Calculated properties

fluorinated (-111) face of monoclinic-phase HfO<sub>2</sub> carrying 18.3 fluorine atoms per square nanometer, surface Hf atom (bonded to 3 O and 4 F, and to F of the adsorbate; 2.1 Å below the adsorbate-free surface's top heavy atom) beside intact adsorbed BF3, areal coverage of 0.76 per square nanometer by PBEsol ΔSCF on r²SCAN+rVV10 geometries (remark: its lab check passed, but had no case like this; the surface is metastable, as it has a lower form; its calibration, in a metal, may not carry over; a bond of the surface opens; less sure for a transition metal in a compound) => core-level Hf 4f7/2 binding energy (from the vacuum level of the adsorbate-free surface, calibrated to one measured line) 24.35 eV
amorphous multicomponent oxide with In, Ga and Zn cations in a mole ratio of 1:1:2, Ga atom (neighbours O at 1.89, 1.96 and 2.20 Å; H at 1.79 Å; nearest metal Ga at 2.83 Å; 1.79 Å from the defect) with the most spin in its sphere at an O vacancy holding one H (charge 0; as H on metal; the missing O was bonded to 1 In, 1 Ga and 1 Zn; nearest metals In at 2.0 Å, Zn at 2.2 Å, Ga at 2.4 Å, Zn at 3.1 Å and Zn at 3.2 Å) by r2SCAN meta-GGA (remark: not checked against measurements; a learned potential made the glass; it may ionize in a larger cell; this method's Ga and In couplings were 30 to 70% too small in two measured radicals; the isotropic part lacks core polarization; this form is never the stable one in HSE06) => isotropic ⁶⁹Ga hyperfine coupling 3445 MHz, principal ⁶⁹Ga hyperfine value (smallest in size) 3390 MHz, principal ⁶⁹Ga hyperfine value (middle in size) 3398 MHz, principal ⁶⁹Ga hyperfine value (largest in size) 3547 MHz
a-InGaZnO<sub>4</sub> (low density, 5.24 g/cc), O atom (of a hydroxyl; neighbours Zn at 1.90 Å (which has 4 O), In at 2.14 Å (5 O); H at 0.972 Å; 0.97 Å from the defect) at interstitial H (charge +1; as a hydroxyl; nearest metals Zn at 2.5 Å, In at 2.7 Å, Zn at 3.0 Å, Zn at 3.1 Å and Ga at 3.4 Å), 1 eV broadening applied, energy calibrant: measured ZnO peak by LAK with a full core hole on r²SCAN geometries (remark: such values missed their lab check; a learned potential made the glass; includes a lasting rearrangement of the glass) => onset of the O K-edge absorption (where the cross-section reaches 0.25 Mb) 533.29 eV, centroid of the O K-edge absorption (over 528 to 548 eV) 539.12 eV, peak energy of the O K-edge absorption (1st of 2 peaks) 537.5 eV, peak energy of the O K-edge absorption (2nd of 2 peaks) 545.2 eV
dissociation of adsorbed HCHO into adsorbed HCO and H on Rh(111) at an EtCp precoverage of 1.9 nm⁻², cell cross-section 1.57 nm^2 by RPBE//rev-vdW-DF2 (remark: not checked against measurements) => reaction energy (each species adsorbed separately) -0.55 eV
monoclinic zirconium oxide (P2<sub>1</sub>/c), (Y<sub>Zr</sub>–Va<sub>O</sub>) defect complex, most favourable atomic arrangement for each defect charge by r2SCAN meta-GGA (remark: not checked against measurements) => lowest principal value of the elastic dipole (positive if it expands the crystal) (charge -1, Fermi level at the valence band top) 3.6 eV, middle principal value of the elastic dipole (positive if it expands the crystal) (charge -1, Fermi level at the valence band top) 5.0 eV, highest principal value of the elastic dipole (positive if it expands the crystal) (charge -1, Fermi level at the valence band top) 9.4 eV
cadmium(II) telluride (F-43m), Al_Cd at the Cd core of the 30° Shockley partial dislocation, Burgers vector 1/6⟨112⟩, line along ⟨110⟩, glide plane (111), core structure: glide set, unreconstructed, one defect per 18.5 Å of line by r2SCAN meta-GGA (remark: not checked against measurements; includes the potential of a charged line, which depends on the cell) => transition level above the bulk valence band (+1/-1, at the core) 0.71 eV
bare TiSi<sub>2</sub> (001) substrate (C54 phase), Si atom (bonded to 2 H and 2 N, and to Si and 2 Ti of the surface) of intact adsorbed SiH2(NHtBu)2, areal coverage of 0.64 per square nanometer by r²SCAN ΔSCF on r²SCAN+rVV10 geometries (remark: not checked against measurements; the thin slab distorts; the surface is metastable, as it has a lower form; at best metastable, as a reacted form is lower) => core-level Si 2p3/2 binding-energy shift (relative to Si bonded to 2 H and 2 N in gaseous SiH2(NHtBu)2, after adding the adsorbate-free surface's work function) -1.21 eV, initial-state part of the Si 2p3/2 shift (relative to Si bonded to 2 H and 2 N in gaseous SiH2(NHtBu)2, after adding the adsorbate-free surface's work function) 1.63 eV, final-state (screening) part of the Si 2p3/2 shift (relative to Si bonded to 2 H and 2 N in gaseous SiH2(NHtBu)2, after adding the adsorbate-free surface's work function) -2.84 eV
Sc/H co-substituted polar orthorhombic ZrO<sub>2</sub>, Sc at 6.25% of the cation sublattice and H at 3.12% of the anion sublattice, zero external stress, single Zr<sub>30</sub>Sc<sub>2</sub>O<sub>62</sub>H<sub>2</sub> SQS cell, concerted ferroelectric switching via tetragonal geometry by r2SCAN meta-GGA (remark: not checked against measurements) => switching barrier 40.0 meV per formula unit, energy of the reversed state relative to the start, with the dopants left in place 6.0 meV per formula unit, spontaneous polarization (half the charge switched along c) 49.3 μC/cm²
a-Ga-Zn-O (cation ratio Ga:Zn = 5:1), O atom (bonded to 3 Ga; 3.17 Å from the defect) (the higher in shift of 2 such) at an O vacancy (charge +2; the missing O was bonded to 3 Ga; nearest metals Ga at 1.9 Å, Ga at 2.8 Å, Ga at 2.9 Å, Ga at 3.1 Å and Ga at 3.6 Å) by r2SCAN meta-GGA (remark: not checked against measurements; a learned potential made the glass; includes a lasting rearrangement of the glass; without the cell's charged background, about 0.2 eV higher per unit of positive charge; with the core hole its sign may differ) => initial-state O 1s binding-energy shift (relative to its element's mean in the defect-free film) 0.27 eV, initial-state O 1s binding-energy shift (relative to the same atom without the defect) -0.06 eV
Hf–O rupture in Hf(OH)<sub>3</sub>–OY(OH)<sub>2</sub>(H<sub>2</sub>O) by OH⁻ in aqueous medium (cluster model, doped or mixed HfO<sub>2</sub>), 3 additional explicit water molecules, 1 M etchant, hydrolysis by ωB97M-V/C-PCM//B3LYP-D4 (remark: this method missed its lab check; includes the metal's uptake of water; the metal may hold too few waters; forms with a further bridge, which can be much lower, were left out) => Gibbs energy of the transition state relative to the separated reactants (Hf-O breaks, 25 °C) -130.5 kJ/mol, Gibbs energy of the product complex relative to the separated reactants (25 °C) -152.1 kJ/mol
MoO<sub>2</sub>Br<sub>2</sub> adsorbed on the Mo(321) surface precovered with 6.3 × 10^14 Br atoms/cm², cell cross-section 1.11 nm^2 by RPBE//rev-vdW-DF2 (remark: the same calculation in rev-vdW-DF2 missed its lab check on clean surfaces; the layer rearranges into a higher form than its reference, and a lower one may exist) => adsorption energy (negative if bound) -0.83 eV
HCOOH* → CHOH* + O* on Ru(10-15) precovered with 1.2 dmbd nm⁻², 1.69 nm² cell, dmbd: 2,3-dimethylbutadiene by optB88-vdW//rev-vdW-DF2 (remark: the same calculation in rev-vdW-DF2 missed its lab check on clean surfaces' barriers; any barrier to entering the layer is left out) => energy of the transition state relative to the gas-phase reactant -0.61 eV
Si-O bond breaking by OH⁻(aq) in SiO<sub>2</sub> modeled as a SiF<sub>3</sub>-OSiH<sub>3</sub> cluster, associative attack at 1 molar etchant, with 6 more water molecules included explicitly by LC-ωPBE-D3(BJ)/SMD//B3LYP-D4 (remark: this method missed its lab check) => Gibbs energy barrier at 25 °C (largest rise from the reactants or any minimum reached first) 47.2 kJ/mol, log10 of the Eyring rate per bond in s⁻¹ (25 °C, 1 mol/L of etchant) 4.5
clean Al(111), band of the Mo-F stretch of F bonded to Mo (mixed with the Al-F stretch of F bonded to Al and Mo; one mode per cell) at the reacting site after the step MoF6 → MoF5* + F*, supercell cross-section 1.1 nm² by r²SCAN+rVV10 (remark: the product may have lower forms) => mean length of the stretching bonds 1.901 Å, Cartesian force constant between the bond's two atoms (along the bond) 22.4 eV/Å², share of the named motion in the band 77 %
gas-phase oxidative addition NbHCp2 + Si2H6 → NbH(SiH3)2Cp2 by r²SCAN-D4 on a saddle from the learned potential OrbMol-v2 (remark: not checked against measurements; DFT didn't confirm this saddle) => transition-state electronic energy relative to the separated reactants (triplet path) 77.4 kJ/mol
moly disilicide (I4/mmm), Rh diffusion via vacancies, begun from Rh on an Si site and an Si vacancy, lowest pair configuration with Rh relocated to an Mo site by PBEsol on r²SCAN geometries (remark: not checked against measurements; may not be converged with the cell's size; the host rearranges differently round the pair and the lone vacancy) => solute-vacancy binding energy (positive if they attract) 0.85 eV